Computed values

We ran r2SCAN meta-GGA on the vacancy-type Frank partial dislocation in cubic ZnTe (F-43m, cubic) (b = 1/3⟨111⟩, ξ = ⟨110⟩, SF plane (111), best core geometry from the search, dipole configuration under periodic boundary conditions, core spacing 20 Å) (remark: not checked against measurements) and found that its shortest Zn-Te bond length at the Te core is 2.54 angstrom, its d$_{max}$(Zn–Te) at the Te core is 2.81 angstrom and its d(Te-Te) at the Te core is 2.85 angstrom.